Computed values

According to DFT-HSE06, HfFeIr2Co2Ga2 (space group P-4m2, No. 115) has a calculated energy band gap of 0.00 eV.

According to MACE-MPA-0 (machine-learned potential), MgLuCu2 (space group Cmcm, No. 63) (remark: without LO-TO splitting) has a top zone-centre optical mode of 214 1/cm.

At the DFT (LDA) level, Pt6Cu2Zn (space group Fmmm, No. 69) shows a volume of 13.7 Å^3/atom.

According to DFT-PBEsol, AgAlSe2 (space group Pna21, No. 33) (keeping the AgAlS2 lattice) (remark: doubtful: a control may not isolate what it is meant to, or may not be quite as described) has an effective mass of electrons of 0.23 mₑ.

According to DFT (LDA), MgCdZn2O4 (space group R3m, No. 160) (under biaxial strain of +3% in the (11-20) plane) has a directionally averaged hole effective mass (harmonic mean) of 0.438 mₑ, an energy relative to the unstrained structure of 14.64 meV/atom and a mean in-plane stress σ∥ (positive = tensile) of 6.458 GPa.

At the rMGGAC level, Hf2VS6 (space group R-3, No. 148) shows a net spin moment of 0.11 μB/atom.

At the DFT (LDA) level, Zr3S4Te2 (space group P3m1, No. 156) shows an electronic density of states near the Fermi level (within about 0.2 eV) of 0.274 states/eV per atom.

At the DFT-r2SCAN level, Zr2MoGe2 (space group P4/mbm, No. 127) (keeping the Ti2MoGe2 lattice) shows a K0 of 275 GPa.

According to DFT (LDA), TiMnPd6 (space group P4/mmm, No. 123) has a formation energy per atom of -0.42 eV atom⁻¹.

According to DFT-HSE06, K2CaTiSe4 (space group P1, No. 1) (remark: doubtful: it includes the strain energy of another functional's geometry) has a configurational energy (P2/m ordering taken as zero) of -23.96 meV/atom.

According to rVV10, FeMoO4Cl (space group P4/nmm) has a formation energy per atom of -1.71 eV atom⁻¹.

According to OFR2, Ge3Sc2Se2Te4 (space group R3m) (remark: doubtful: it includes the strain energy of another functional's geometry) has a formation energy per atom of -0.63 eV atom⁻¹.

According to TPSS, MgLaNi2Ga2 (space group P-3m1, No. 164) has an electronic density of states near the Fermi level (within about 0.2 eV) of 0.625 states/eV per atom.

At the OFR2 level, FePt2Ga (space group I4/mmm, No. 139) shows an electronic density of states near the Fermi level (within about 0.2 eV) of 0.417 states/eV per atom, an average vF of 5.222 10⁵ m/s, a spin polarization ratio near the Fermi energy of -43.09 % and a highest spin magnetic moment among all atomic sites of 2.981 Bohr magnetons.

According to PET-OMat-S (machine-learned potential), Rb3NiH6 (space group Fm-3m, No. 225) has a polycrystalline longitudinal sound velocity of 3.303 km/s, a S-wave velocity of the polycrystalline material of 1.982 km/s and a Debye characteristic temperature from elastic data of 256.4 K.

According to PBEsol+DMFT, Mg3RhO6 (space group R-3) has a largest screened d-shell local moment in the paramagnetic phase of 1.849 Bohr magnetons and a largest instantaneous d-shell magnetic moment of 2.289 Bohr magnetons.

According to DFT-r2SCAN, TaTiSi2 (space group R-3m, No. 166) (keeping the TaMoSi2 lattice) has an electronic density of states near the Fermi level (within about 0.2 eV) of 0.542 states/eV per atom and an average vF of 4.450 10⁵ m/s.

At the rMS-RPBEl level, Mn6FeGaN2 (space group Fm-3m, No. 225) shows a calculated energy band gap of 0.00 eV.

According to HISS, UV2 (space group Fd-3m, No. 227) has an electronic density of states near the Fermi level (within about 0.2 eV) of 1.201 states/eV per atom.

At the PET-OMat-S (machine-learned potential) level, YPt2Ge2 (space group P4/nmm, No. 129) shows a GH of 20.99 GPa, a Young's modulus (Voigt–Reuss–Hill average) of 59.66 GPa, a C11 of 143.9 GPa, a C12 of 103.4 GPa, a C13 of 124.7 GPa and a C33 of 159.6 GPa.

According to LAK, rock-salt TiC ([110] axis strained uniaxially by +0.5%) has an electronic density of states near the Fermi level (within about 0.2 eV) of 0.118 states/eV per atom.

According to HISS+SOC, Ba2Lu2O5 (space group P4/mmm) has a calculated direct band gap of 4.083 eV, a GH of 28.52 GPa, a Young's modulus (Voigt–Reuss–Hill average) of 78.72 GPa, a C11 of 159.8 GPa, a C12 of 154.8 GPa and a C13 of 62.12 GPa.

According to DFT-HSE06, β-Ge3N4 (space group P63/m, No. 176) (+3% equibiaxial strain in (11-20), other strain components zero) has an effective mass of electrons of 0.24 mₑ.

At the MACE-MPA-0 (machine-learned potential) level, NaAuCl4 (space group C2/c, No. 15) shows a K0 of 8 GPa.

At the WC level, SrBaHfVO6 (space group F-43m, No. 216) (in the ferromagnetic phase) shows an electronic density of states near the Fermi level (within about 0.4 eV) of 0.309 states/eV per atom, a spin polarization ratio near the Fermi energy of 85.36 % and a highest spin magnetic moment among all atomic sites of 0.891 Bohr magnetons.

According to GW (G0W0 from PBE), GaAl3B2N6 (space group P3m1, No. 156) (at 10 gigapascals) has a calculated direct band gap of 5.381 eV.

According to WC, SrFeAlSe4 (space group P4/nbm, No. 125) (at 1 gigapascals) has a volume of 24.9 Å^3/atom.

At the DFT-PBEsol level, TlRuCrO6 (space group P312, No. 149) (remark: doubtful) shows a formation energy per atom of -1.22 eV atom⁻¹.

According to DFT-PBEsol, Be2SnGeBi4 (space group I-4) has a formation energy per atom of 0.24 eV atom⁻¹.

At the r2SCAN+D3(BJ) level, C11H20N2Te3 (space group P1, No. 1) (remark: doubtful) shows an effective mass of electrons of 3.78 mₑ.

At the SevenNet-0 (machine-learned potential) level, SrLaN (space group P4/nmm, No. 129) (remark: doubtful: it relaxed to a cell whose proportions differ from the given one's by over 8%; without LO-TO splitting) shows a top zone-centre optical mode of 336 1/cm.

At the DFT-r2SCAN level, Sr2NiO3F (space group P4/nmm, No. 129) shows a C13 of 73.61 GPa, a C33 of 178.0 GPa, a C44 of 46.96 GPa, a highest spin magnetic moment among all atomic sites of 0.879 Bohr magnetons, a Hill-averaged Poisson ratio of 0.286 and a polycrystalline longitudinal sound velocity of 5.927 km/s.